DFT results

With DFT-PBE, we obtain for a neutral Si vacancy (next to 5 Si and 5 Ta) in Ta3Ge2Si4 [C2] (27-atom cell, from the pure elements) a defect formation enthalpy ΔHf of 2.09 eV. Calculations on a neutral Sn-on-Ga antisite in CdGa2SnO6 [P-3m1] (30-atom cell, from the pure elements) with DFT-PBEsol yield a defect formation enthalpy ΔHf of 1.30 eV. With SevenNet-0 (machine-learned potential), we obtain for the neutral point defect V_{O} (site 3 of 4) in CdZn3O4 [P3m1, trigonal] (32-atom supercell, elemental reference states) a defect formation enthalpy ΔHf of 2.32 eV. Calculations on a neutral Pd-on-Lu antisite in LuPdIn [P31m] (27-atom cell, from the pure elements) with DFT-PBEsol yield a defect formation enthalpy ΔHf of 1.54 eV. Calculations on the neutral point defect V_{Sb} in CaMn2Sb2 [P-3m1, trigonal] (biaxially strained by -2.4% in the (0001) plane (ordered-cell indices), supercell of 30 atoms, chemical potentials of the pure elements) with DFT-PBEsol yield a defect formation enthalpy ΔHf of 2.77 eV. Calculations on the neutral point defect V_{N} in rock salt indium(III) nitride (32-atom cell, In-rich growth conditions) with DFT-PBE yield a defect formation enthalpy ΔHf of 1.57 eV. Calculations on the neutral point defect H_{i} in CV2 [P-3m1, trigonal] (+2.25% biaxial (0001) strain, 27-atom supercell, C-rich conditions) with DFT-PBEsol yield a defect formation enthalpy ΔHf of -0.81 eV. With PET-OMat-S (machine-learned potential), we obtain for the neutral point defect Mg_{Zn} in MgZnO2 [R-3m, rhombohedral] (biaxially strained by -1.5% in the (0001) plane ({111} in cubic notation), cell of 28 atoms, elemental reference states) a defect formation enthalpy ΔHf of -2.91 eV. With DFT-r2SCAN, we obtain for the neutral point defect H_{i} in ilmenite-type magnesium metasilicate (40-atom supercell, elemental reference states) a defect formation enthalpy ΔHf of 5.27 eV. Calculations on a neutral Zn-on-Sn antisite in Ti4ZnSnN2 [P-6m2] (32-atom cell, from the pure elements) with rev-vdW-DF2 (remark: doubtful: it includes the strain energy of another functional's geometry) yield a defect formation enthalpy ΔHf of -1.28 eV. With revPBE, we obtain for a neutral In interstitial in InScN2 [P3m1] (under -1% of biaxial strain in the (0001) plane, 36-atom cell, from the pure elements) (remark: doubtful: it includes the strain energy of another functional's geometry) a defect formation enthalpy ΔHf of 6.89 eV. Calculations on the neutral point defect V_{O} (site 4 of 4) in MgZn3O4 [P3m1, trigonal] (32-atom supercell, elemental reference states) with SevenNet-l3i5 (machine-learned potential) yield a defect formation enthalpy ΔHf of 4.18 eV. With MACE-MPA-0+D3(BJ) (machine-learned potential), we obtain for the neutral point defect V_{Hf} in HfSnPtSe6 [P3m1, trigonal] (36-atom supercell, elemental reference states) a defect formation enthalpy ΔHf of 6.33 eV. With DFT-r2SCAN, we obtain for the neutral point defect V_{O} (site 1 of 8) in HfTi3O8 [Cm, monoclinic] (36-atom supercell, elemental reference states) (remark: doubtful: it includes the strain energy of another functional's geometry) a defect formation enthalpy ΔHf of 5.52 eV. Calculations on a neutral Se vacancy (next to 3 W) in WMoSe4 [P-6m2] (24-atom cell, from the pure elements) with PET-OMat-S+D3(BJ) (machine-learned potential) yield a defect formation enthalpy ΔHf of 3.43 eV. With DFT-r2SCAN, we obtain for the neutral point defect S_{i} in RbLuS2 [R-3m, rhombohedral] (28-atom supercell, elemental reference states) a defect formation enthalpy ΔHf of 1.60 eV. With PET-OMat-S (machine-learned potential), we obtain for the neutral point defect V_{C} (next to 3 Ge and 1 Si) in Ge3Si3C2 [P3m1, trigonal] (32-atom supercell, elemental reference states) a defect formation enthalpy ΔHf of 0.16 eV. Calculations on the neutral point defect V_{Ru} in RuIr [P4/mmm, tetragonal] (32-atom cell, Ru-rich growth conditions) with DFT-PBE yield a defect formation enthalpy ΔHf of 2.13 eV. Calculations on a neutral Si vacancy (site 2 of 5) in SnSi5Ge6 [Pm] (24-atom cell, from the pure elements) with PET-MAD-S 1.6 (machine-learned potential) yield a defect formation enthalpy ΔHf of 2.71 eV. With PET-OMAD-S (machine-learned potential), we obtain for the neutral point defect Ti_{Ta} in TiTaC2 [R-3m, rhombohedral] (28-atom supercell, elemental reference states) a defect formation enthalpy ΔHf of -0.49 eV. Calculations on a neutral Te vacancy in HfTe2 [P-3m1] (27-atom cell, Hf-rich) with PET-MAD-S 1.6 (machine-learned potential) (remark: doubtful: it includes the strain energy of another functional's geometry) yield a defect formation enthalpy ΔHf of 1.25 eV. With DFT-PBE, we obtain for a neutral N vacancy in Hf2CN [P4/mmm] (32-atom cell, from the pure elements) a defect formation enthalpy ΔHf of 3.64 eV. With PET-MAD-S 1.6 (machine-learned potential), we obtain for the neutral point defect V_{Pt} in ThPt2Si2 [Immm, orthorhombic] (25-atom supercell at -1.2% equibiaxial strain parallel to (100), pure elements as reservoirs) a defect formation enthalpy ΔHf of 1.42 eV. Calculations on the neutral point defect Si_{Ti} in titanium monosilicide [Cmmm, orthorhombic] (32-atom cell, Ti-rich growth conditions) with DFT-r2SCAN yield a defect formation enthalpy ΔHf of 2.64 eV. With DFT-PBEsol, we obtain for a neutral Si-on-C antisite in Si4C3Ge [P63mc] (32-atom cell, from the pure elements) a defect formation enthalpy ΔHf of 1.69 eV. Calculations on the neutral point defect Cu_{i} in Ag10SbPS8 [Cm, monoclinic] (40-atom supercell, elemental reference states) with DFT-r2SCAN yield a defect formation enthalpy ΔHf of 1.06 eV. Calculations on the neutral point defect V_{O} in ruthenium oxide [P42/mnm, tetragonal] (24-atom cell, Ru-rich growth conditions) with MACE-MPA-0 (machine-learned potential) yield a defect formation enthalpy ΔHf of 1.67 eV. Calculations on the neutral point defect I_{Br} in Cs2IBr [I4/mmm, tetragonal] (32-atom supercell at -0.8% equibiaxial strain parallel to (001), pure elements as reservoirs) with LAK (remark: doubtful: it includes the strain energy of another functional's geometry) yield a defect formation enthalpy ΔHf of 0.63 eV. Calculations on the neutral point defect V_{O} (4-fold site) in Hf3ZrO8 [I-42m, tetragonal] (24-atom supercell, elemental reference states) with DFT-PBE (remark: doubtful: it includes the strain energy of another functional's geometry) yield a defect formation enthalpy ΔHf of 5.95 eV. Calculations on the neutral point defect H_{i} in BaCd2Sb2 [P-3m1, trigonal] (30-atom supercell, elemental reference states) with DFT-PBEsol yield a defect formation enthalpy ΔHf of 0.93 eV. Calculations on a neutral O interstitial in C15 Laves phase BaPd2 [Fd-3m] (24-atom cell, Ba-rich) with DFT-r2SCAN yield a defect formation enthalpy ΔHf of -1.09 eV. With rVV10, we obtain for a neutral Al vacancy in InGaAlAs3 [P3m1] (24-atom cell, from the pure elements) (remark: doubtful: it includes the strain energy of another functional's geometry) a defect formation enthalpy ΔHf of 2.79 eV.